Calculated properties

Formula & Symmetry & Functional & Result \\
\hline
HoSr2SbO6 & P21/c, #14 & r2SCAN shifted to the HSE06 gap & refractive index at 589 nm (nearly perpendicular to the ab plane) 1.89; refractive index at 589 nm (along b) 1.90; refractive index at 589 nm (at 4° from a) 1.90 \\
TaZr2La3N6 & C2/m, #12 & r2SCAN meta-GGA & electrons per atom (filled shells, Ta 5d) 2.8; band centre from the Fermi level (filled shells, Ta 5d) -4.59 eV; electrons per atom (filled shells, N 2p) 4.0; band centre from the Fermi level (filled shells, N 2p) -4.03 eV \\
TlSc2P & R-3m, #166 & r2SCAN meta-GGA & interband ε2 (0.5 eV) 12; interband ε2 (0.75 eV) 13; interband ε2 (1 eV) 14; interband ε2 (1.25 eV) 20; interband ε2 (1.5 eV) 20; interband ε2 (2 eV) 17 \\
Rb3Sr2RhO6 & C2/m & HSE06 hybrid DFT & computed band gap 1.62 eV \\